Task: estimate the r²SCAN result for Sr2ZnInO5 in Cmc21.
Answer: number of 3d electrons per zinc atom in filled states 9.9, centroid of the occupied Zn 3d PDOS (E_VBM = 0) -4.65 eV, number of 5s electrons per indium atom in filled states 0.6, centroid of the occupied In 5s PDOS (E_VBM = 0) -4.66 eV, number of 5p electrons per indium atom in filled states 0.7 and centroid of the occupied In 5p PDOS (E_VBM = 0) -2.76 eV

Task: estimate the r²SCAN result for orthorhombic P7Pd9Zr5 in Amm2.
Answer: number of 4d electrons per zirconium atom in filled states 3.1, zirconium 4d band centre (filled states only, Fermi level at zero) -3.16 eV, number of 4d electrons per palladium atom in filled states 9.2, palladium 4d band centre (filled states only, Fermi level at zero) -3.68 eV, number of 3p electrons per phosphorus atom in filled states 3.7 and phosphorus 3p band centre (filled states only, Fermi level at zero) -4.60 eV

Task: estimate the r²SCAN result for hexagonal B6TaTi2 in P6/mmm.
Answer: number of 3d electrons per titanium atom in filled states 2.9, titanium 3d band centre (filled states only, Fermi level at zero) -3.61 eV, number of 5d electrons per tantalum atom in filled states 3.9, tantalum 5d band centre (filled states only, Fermi level at zero) -4.84 eV, number of 2p electrons per boron atom in filled states 2.6 and boron 2p band centre (filled states only, Fermi level at zero) -5.96 eV

Task: estimate the r²SCAN+U result for trigonal CsI6PuV in P312.
Answer: number of 5p electrons per cesium atom in filled states 6.0, centroid of the occupied Cs 5p PDOS (E_VBM = 0) -8.15 eV, number of 6d electrons per plutonium atom in filled states 2.0, number of 5f electrons per plutonium atom in filled states 5.3, centroid of the occupied Pu 5f PDOS (E_VBM = 0) -1.12 eV and number of 3d electrons per vanadium atom in filled states 3.7

Q: What does r²SCAN give for orthorhombic Ga7Pd5Y in Imm2?
A: The number of 4d electrons per yttrium atom in filled states is 2.0, the yttrium 4d band centre (filled states only, Fermi level at zero) is -2.72 eV, the number of 4d electrons per palladium atom in filled states is 9.2, the palladium 4d band centre (filled states only, Fermi level at zero) is -3.62 eV, the number of 4s electrons per gallium atom in filled states is 1.1 and the gallium 4s band centre (filled states only, Fermi level at zero) is -6.66 eV.

Task: estimate the r²SCAN result for Ca2Pd4Ge3Bi in P-4m2.
Answer: number of 4d electrons per palladium atom in filled states 9.3, palladium 4d band centre (filled states only, Fermi level at zero) -3.49 eV, number of 4s electrons per germanium atom in filled states 1.6, germanium 4s band centre (filled states only, Fermi level at zero) -8.75 eV, number of 4p electrons per germanium atom in filled states 3.1 and germanium 4p band centre (filled states only, Fermi level at zero) -3.19 eV

Task: estimate the r²SCAN+U result for orthorhombic AmCrO3 in Pnma.
Answer: number of 3d electrons per chromium atom in filled states 4.1, centroid of the occupied Cr 3d PDOS (E_VBM = 0) -3.41 eV, number of 6d electrons per americium atom in filled states 1.1, centroid of the occupied Am 6d PDOS (E_VBM = 0) -4.94 eV, number of 5f electrons per americium atom in filled states 6.3 and centroid of the occupied Am 5f PDOS (E_VBM = 0) -0.93 eV

Q: What does r²SCAN+U give for monoclinic F6Fe2Sr in C2/m?
A: The number of 3d electrons per iron atom in filled states is 6.1, the centroid of the occupied Fe 3d PDOS (E_VBM = 0) is -3.31 eV, the number of 2p electrons per fluorine atom in filled states is 5.8 and the centroid of the occupied F 2p PDOS (E_VBM = 0) is -5.17 eV.

Q: What does r²SCAN give for monoclinic In8La3Ni3 in C2/m?
A: The number of 5d electrons per lanthanum atom in filled states is 2.3, the lanthanum 5d band centre (filled states only, Fermi level at zero) is -2.36 eV, the number of 4f electrons per lanthanum atom in filled states is 0.2, the lanthanum 4f band centre (filled states only, Fermi level at zero) is -1.40 eV, the number of 3d electrons per nickel atom in filled states is 8.9 and the nickel 3d band centre (filled states only, Fermi level at zero) is -1.56 eV.

Task: estimate the r²SCAN result for monoclinic ordered ZnGa0.75Al0.25 in C2/m.
Answer: number of 3d electrons per zinc atom in filled states 10, zinc 3d band centre (filled states only, Fermi level at zero) -7.92 eV, number of 4s electrons per gallium atom in filled states 1.3, gallium 4s band centre (filled states only, Fermi level at zero) -5.95 eV, number of 4p electrons per gallium atom in filled states 2.3 and gallium 4p band centre (filled states only, Fermi level at zero) -3.72 eV

Task: estimate the r²SCAN result for tetragonal Ge4Ir3NiY2 in P-4m2.
Answer: number of 4d electrons per yttrium atom in filled states 2.0, yttrium 4d band centre (filled states only, Fermi level at zero) -2.76 eV, number of 3d electrons per nickel atom in filled states 8.9, nickel 3d band centre (filled states only, Fermi level at zero) -2.13 eV, number of 5d electrons per iridium atom in filled states 8.1 and iridium 5d band centre (filled states only, Fermi level at zero) -3.17 eV

Q: What does r²SCAN give for orthorhombic N3PaTh in Pnma?
A: The number of 5f electrons per protactinium atom in filled states is 1.6, the centroid of the occupied Pa 5f PDOS (E_VBM = 0) is -1.57 eV, the number of 2p electrons per nitrogen atom in filled states is 3.8 and the centroid of the occupied N 2p PDOS (E_VBM = 0) is -2.04 eV.

Q: What does r²SCAN give for tetragonal Ga3La2Pt4Zn in P-4m2?
A: The number of 5d electrons per lanthanum atom in filled states is 2.1, the lanthanum 5d band centre (filled states only, Fermi level at zero) is -2.88 eV, the number of 4f electrons per lanthanum atom in filled states is 0.2, the lanthanum 4f band centre (filled states only, Fermi level at zero) is -2.13 eV, the number of 5d electrons per platinum atom in filled states is 9.0 and the platinum 5d band centre (filled states only, Fermi level at zero) is -3.64 eV.

Q: What does r²SCAN give for tetragonal La2PdRh4Sb3 in P-4m2?
A: The number of 5d electrons per lanthanum atom in filled states is 2.1, the lanthanum 5d band centre (filled states only, Fermi level at zero) is -2.53 eV, the number of 4f electrons per lanthanum atom in filled states is 0.2, the lanthanum 4f band centre (filled states only, Fermi level at zero) is -1.73 eV, the number of 4d electrons per rhodium atom in filled states is 8.5 and the rhodium 4d band centre (filled states only, Fermi level at zero) is -2.52 eV.

Task: estimate the r²SCAN+rVV10 result for orthorhombic Br5NaSnTl2 in Cmc21.
Answer: number of 4p electrons per bromine atom in filled states 5.4 and centroid of the occupied Br 4p PDOS (E_VBM = 0) -2.36 eV

Task: estimate the r²SCAN result for Pd5CuAu6 in Cmmm.
Answer: number of 4d electrons per palladium atom in filled states 9.4, palladium 4d band centre (filled states only, Fermi level at zero) -2.08 eV, number of 3d electrons per copper atom in filled states 9.8, copper 3d band centre (filled states only, Fermi level at zero) -2.04 eV, number of 5d electrons per gold atom in filled states 9.7 and gold 5d band centre (filled states only, Fermi level at zero) -3.84 eV

Q: What does r²SCAN give for hexagonal AgAuLa in P-6m2?
A: The number of 5d electrons per gold atom in filled states is 9.6 and the gold 5d band centre (filled states only, Fermi level at zero) is -4.68 eV.

Task: estimate the r²SCAN result for tetragonal Ga4NbRu5 in P4/mmm.
Answer: number of 4p electrons per gallium atom in filled states 2.0 and gallium 4p band centre (filled states only, Fermi level at zero) -3.96 eV

Q: What does r²SCAN+rVV10 give for Na2SrThS4 in P2/m?
A: The number of 6d electrons per thorium atom in filled states is 2.3, the number of 5f electrons per thorium atom in filled states is 0.7, the centroid of the occupied Th 5f PDOS (E_VBM = 0) is -0.92 eV, the number of 3p electrons per sulfur atom in filled states is 5.0 and the centroid of the occupied S 3p PDOS (E_VBM = 0) is -1.26 eV.

Task: estimate the r²SCAN result for Ca3BCNCl2 in Pnma.
Answer: number of 2p electrons per boron atom in filled states 2.1, centroid of the occupied B 2p PDOS (E_VBM = 0) -4.19 eV, number of 2p electrons per carbon atom in filled states 4.0, centroid of the occupied C 2p PDOS (E_VBM = 0) -1.32 eV, number of 2p electrons per nitrogen atom in filled states 4.5 and centroid of the occupied N 2p PDOS (E_VBM = 0) -2.74 eV

Task: estimate the r²SCAN result for tetragonal GeRh4SnZn2 in P4/mmm.
Answer: number of 4d electrons per rhodium atom in filled states 8.6, rhodium 4d band centre (filled states only, Fermi level at zero) -2.81 eV, number of 3d electrons per zinc atom in filled states 10, zinc 3d band centre (filled states only, Fermi level at zero) -7.67 eV, number of 5s electrons per tin atom in filled states 1.3 and tin 5s band centre (filled states only, Fermi level at zero) -8.99 eV

Q: What does r²SCAN+U give for monoclinic Br8CeKPb2 in P2/m?
A: The number of 4f electrons per cerium atom in filled states is 1.2, the centroid of the occupied Ce 4f PDOS (E_VBM = 0) is -0.13 eV, the number of 4p electrons per bromine atom in filled states is 5.4 and the centroid of the occupied Br 4p PDOS (E_VBM = 0) is -2.10 eV.

Task: estimate the r²SCAN result for monoclinic Bi3Cr2O12Sc in C2/c.
Answer: number of 6s electrons per bismuth atom in filled states 1.7, centroid of the occupied Bi 6s PDOS (E_VBM = 0) -7.78 eV, number of 6p electrons per bismuth atom in filled states 1.2, centroid of the occupied Bi 6p PDOS (E_VBM = 0) -3.60 eV, number of 3d electrons per scandium atom in filled states 1.1 and centroid of the occupied Sc 3d PDOS (E_VBM = 0) -2.57 eV

Q: What does r²SCAN+rVV10 give for triclinic Cl8Cu2KV in P-1?
A: The number of 3p electrons per chlorine atom in filled states is 5.5 and the centroid of the occupied Cl 3p PDOS (E_VBM = 0) is -3.19 eV.

Task: estimate the r²SCAN+rVV10 result for orthorhombic CrCuRb2S4 in Fddd.
Answer: number of 4p electrons per rubidium atom in filled states 6.0, rubidium 4p band centre (filled states only, Fermi level at zero) -10.90 eV, number of 3d electrons per copper atom in filled states 9.6, copper 3d band centre (filled states only, Fermi level at zero) -2.70 eV, number of 3d electrons per chromium atom in filled states 5.0 and chromium 3d band centre (filled states only, Fermi level at zero) -3.10 eV

Task: estimate the r²SCAN result for LaPd6Sb3 in P1.
Answer: number of 5d electrons per lanthanum atom in filled states 2.0, lanthanum 5d band centre (filled states only, Fermi level at zero) -3.06 eV, number of 4f electrons per lanthanum atom in filled states 0.2, lanthanum 4f band centre (filled states only, Fermi level at zero) -2.38 eV, number of 4d electrons per palladium atom in filled states 9.4 and palladium 4d band centre (filled states only, Fermi level at zero) -3.15 eV

Task: estimate the r²SCAN result for La2PdPt6B in R-3m.
Answer: number of 5d electrons per platinum atom in filled states 8.9, platinum 5d band centre (filled states only, Fermi level at zero) -3.20 eV, number of 2p electrons per boron atom in filled states 2.6 and boron 2p band centre (filled states only, Fermi level at zero) -5.29 eV

Task: estimate the r²SCAN+rVV10 result for monoclinic C10H14FN5O5 in P21.
Answer: number of 2p electrons per nitrogen atom in filled states 3.5, centroid of the occupied N 2p PDOS (E_VBM = 0) -4.95 eV, number of 2p electrons per fluorine atom in filled states 5.3 and centroid of the occupied F 2p PDOS (E_VBM = 0) -5.64 eV

Task: estimate the r²SCAN result for CaYIn4O8 in R3m.
Answer: number of 4d electrons per yttrium atom in filled states 1.1, yttrium 4d band centre (filled states only, Fermi level at zero) -5.88 eV, number of 5s electrons per indium atom in filled states 0.7, indium 5s band centre (filled states only, Fermi level at zero) -7.05 eV, number of 5p electrons per indium atom in filled states 0.7 and indium 5p band centre (filled states only, Fermi level at zero) -5.80 eV

Q: What does r²SCAN give for monoclinic AlGe2V8 in C2/m?
A: The number of 4p electrons per germanium atom in filled states is 3.2 and the germanium 4p band centre (filled states only, Fermi level at zero) is -3.76 eV.

Task: estimate the r²SCAN+rVV10 result for C3H9Br2N in P21/c.
Answer: number of 2p electrons per carbon atom in filled states 3.0, centroid of the occupied C 2p PDOS (E_VBM = 0) -5.13 eV, number of 1s electrons per hydrogen atom in filled states 0.6, centroid of the occupied H 1s PDOS (E_VBM = 0) -5.33 eV, number of 2p electrons per nitrogen atom in filled states 3.4 and centroid of the occupied N 2p PDOS (E_VBM = 0) -7.19 eV

Task: estimate the r²SCAN result for hexagonal AlPtU in P-62m.
Answer: number of 6d electrons per uranium atom in filled states 2.8, uranium 6d band centre (filled states only, Fermi level at zero) -3.09 eV, number of 5f electrons per uranium atom in filled states 2.9, uranium 5f band centre (filled states only, Fermi level at zero) -0.78 eV, number of 5d electrons per platinum atom in filled states 8.7 and platinum 5d band centre (filled states only, Fermi level at zero) -4.31 eV